First-principles data

Compound	Space group	Functional	Result	experiment
Cu2MgSnS4	I-4, tetragonal	r2SCAN+rVV10	modulus of rigidity 26 GPa; E-modulus 71 GPa	-
Tb2PtAl4Ge2	I4/mmm	r2SCAN	ħω_p (r²SCAN) 4.02 eV; r2SCAN resistivity of a square wire of width 8 nm at 300 K 36.4 uOhm cm; phonon contribution to the resistivity at 77 K (Ziman formula, r2SCAN meta-GGA) 5.22 uOhm cm; r2SCAN Drude scattering time τ at 300 K 9.7 fs; temperature coefficient of the phonon-limited resistivity at 300 K 0.360 % per K; ratio of the largest to the smallest principal resistivity calculated with r2SCAN 4.99	-
YAlSe3	P21/c	HSE06	heat of formation -1.52 eV per atom	-
ScZr3N	Pm-3m	PBEsol	modulus of rigidity 69 GPa; E-modulus 177 GPa	-
InAl2F9	P321	r2SCAN	mean atomic volume 12.2 Å³/atom	-
Tb3P2Se	P-3m1, trigonal	r2SCAN with the coupling to phonons	linear specific heat coefficient γel (r2SCAN, incl. any SOC correction) 3.35 mJ/(mol K²)	-
Ti8C3N4	P4_332, cubic	r2SCAN+rVV10	heat of formation -1.59 eV per atom	-
Cu2Ga2TeS3	C2	r2SCAN	lattice thermal conductivity along the most conductive direction at 300 K (BTE, r2SCAN) 8.62 W/(m·K)	-
CuIn3Sb2Te2	P-4m2	HSEsol	mean atomic volume 31.7 Å³/atom	-
ThBN	Cmcm	r2SCAN	modulus of rigidity 123 GPa; E-modulus 305 GPa	-
Ba4LaO5	I4, tetragonal	r2SCAN	ρ_calc 6.29 g cm⁻³; energy above the lowest-energy combination of other phases 30 meV/atom; crystal binding energy relative to isolated atoms 5.45 eV per atom; N(EF) 0.21 per eV per atom	-
Tb2Ti2O7	Fd-3m	r2SCAN	ρ_calc 6.74 g cm⁻³; energy above the lowest-energy combination of other phases 16 meV/atom	density = 6700 kg/m³